First-principles data

HSE06 + Boltzmann transport with a constant mean free path predicts that Ta3B4 [Immm] (r2SCAN structure, axes a < b < c) (remark: the same calculation in r2SCAN missed its lab check; a component's sign depends on the scattering that is assumed) has an ordinary weak-field Hall coefficient at 295 K (negative if electron-like) (field along a) of -2.10 ×10⁻¹⁰ m³/C, an ordinary weak-field Hall coefficient at 295 K (negative if electron-like) (field along b) of 0.277 ×10⁻¹⁰ m³/C, an ordinary weak-field Hall coefficient at 295 K (negative if electron-like) (field along c) of -1.57 ×10⁻¹⁰ m³/C and an ordinary weak-field Hall coefficient at 295 K (negative if electron-like) (averaged over directions) of -1.13 ×10⁻¹⁰ m³/C.

r²SCAN + Boltzmann transport with a constant relaxation time predicts that CsCl-type LuIr (r²SCAN geometry) (remark: this method missed its lab check on Hall coefficients for a constant mean free path; the mean Hall coefficient's sign depends on the scattering that is assumed) has an ordinary weak-field Hall coefficient at 295 K (negative if electron-like) of 6.32 ×10⁻¹⁰ m³/C.